Simulation summary

## InAlP2 (P-4m2) with Cd on 3.12% of the In sites (3.4×10²⁰ cm⁻³), ordered alloy, periodic array of neutral dopants, at the undoped r2SCAN lattice, no spin-orbit coupling
TASK on r2SCAN geometries results
remark: not checked against measurements
E_c(0.21 of Γ→Z) − E_CBM in the undoped host: 0.109 eV
Δ energy of the conduction valley 0.21 of the way from Γ to Z above the CBM, doped vs. undoped: -0.001 eV
E_c(R) − E_CBM in the undoped host: 0.103 eV
change in the R-point conduction valley energy measured from the band edge due to doping: -0.001 eV